Calculations on the aqueous cleavage of the Si-O bond of Si(OH)2-O in the ring Si(OH)2O(SiH2O)2 (a cluster model of strained SiO2) by water (helped by H3PO4) (3 further explicit waters, etchant at 1 mol/L, associative path) with LC-ωPBE-D3(BJ)/SMD//B3LYP-D4 (remark: this method missed its lab check) yield a ΔG_RC relative to isolated reactants (T = 25 °C) of 23.3 kJ/mol, a free energy of the Si–O bond-forming transition state TS1 relative to the isolated reactants at 25 °C of 69.5 kJ/mol, a ΔG for forming the first intermediate, an adduct, from the separate reactants at 25 °C of 62.9 kJ/mol, a free energy of intermediate 2 (an adduct) with respect to the isolated reactants at 25 °C of 65.0 kJ/mol, a relative Gibbs energy of TS3 (Si-O scission and H transfer, 25 °C, separated reactants = 0) of 77.9 kJ/mol and a ΔG_PC relative to isolated reactants (T = 25 °C) of 14.1 kJ/mol.
With ωB97M-V/SMD//B3LYP-D4, we obtain for Si–Si cleavage through H3PO4-assisted water attack on Si(OH)3-SiH3 (a molecular model of silicon) in aqueous solution (3 added explicit waters, c(etchant) = 1 mol/L, along the associative path) (remark: this method missed its lab check) a ΔG_RC relative to isolated reactants (T = 25 °C) of 28.1 kJ/mol, a ΔG_IM relative to the sum of the isolated reactants (adduct intermediate, T = 25 °C) of 80.5 kJ/mol, a ΔG‡ of TS2 for Si–Si scission with 3 H transfers at 25 °C, measured from the separated reactants of 100.8 kJ/mol and a ΔG_PC relative to isolated reactants (T = 25 °C) of -88.0 kJ/mol.